First-principles data

Task: estimate the DFT (PBEsol) result for niobium-vacancy-assisted migration of niobium-site gallium in Nb (path: the lowest for long-range travel) (remark: this method makes the host too soft in shear; an unconfirmed saddle; this method missed its lab check).
Answer: biaxial strain sensitivity of the activation energy for migration, (110) plane, tension positive, signed minimum over orientations -42 meV/%, strain derivative of the migration barrier for biaxial strain in the (110) plane (tensile positive), maximum over orientations 22 meV/% and strain sensitivity of the diffusion (migration) barrier, ∂Em/∂ε, uniaxial stress along [100], tension positive -6 meV/%